First-principles data

According to HSE06, with r2SCAN's spin-orbit correction, ZrSnTe4 (Cmc21) has a computed band gap in the photodiode of 0.52 eV. According to HSE06, with r2SCAN's spin-orbit correction, BaSrMgO3 (C2/c) (wavelength: 213, thickness: 1200, diameter: 40, bias: 3, gap: HSE06, bands: semilocal) has a computed band gap in the photodiode of 5.06 eV.